DFT results

Crystal, System, Functional, Bond length from Si to the ligand's carboxyl O [Å], Shortest bond length from Si to hydroxide [Å], Longest bond length from Si to hydroxide [Å]
Si(C₂O₄)(OH)₄²⁻ ion in water solution, "octahedral, singlet, ligand bound by 2 carboxyl O; ligand, in any protonation state: oxalate", B3LYP-D4/C-PCM with no outer waters, 1.941, 1.741, 1.752